Calculated properties

r²SCAN+rVV10 run on a-Al₂O₃ with a surface OH coverage of 7.2 per nm², inhibitor layer of isopropanol (bound by iPrOH + OH* → C3H7O* + H2O), 1.11 nm² cell (remark: this method missed its lab check on layers' densities and losses; one patch of a glass that a learned potential made; the slab has a lower form) finished: areal density at saturation (limit: no sites left, or further molecules bound more than 0.6 eV less strongly than the first) = 3.6 molecules per nm²
rev-vdW-DF2//r²SCAN+rVV10 run on a-SiO₂ with a surface OH coverage of 4.1 per nm², inhibitor layer of butylphosphonic acid (bound by BuPO3H2 + OH* → PC4H10O3* + H2O), 1.45 nm² cell (remark: r2SCAN+rVV10 missed its lab check on layers' densities and losses; one patch of a glass that a learned potential made; the reference surface relaxed to a lower form; the slab has a lower form) finished: areal density at saturation (limit: no sites left, or further molecules bound more than 0.6 eV less strongly than the first) = 3.4 molecules per nm²